beta-silicon nitride (P6_3/m), P_Si–P_Si center, charge -1, spin 1/2, about C1 symmetry, nucleus: N with 2 Si at 1.64 Å, 2.45 Å from the atom with the most spin; PBEsol on HSE06 geometries (remark: this charge is never the stable one); isotropic ¹⁴N hyperfine coupling a 30.9 MHz; axial ¹⁴N hyperfine coupling b (A∥ = a + 2b) 4.27 MHz; quadrupole coupling eQVzz/h of ¹⁴N -1.31 MHz; net spin on the atom (in its Voronoi cell) 0.102 electrons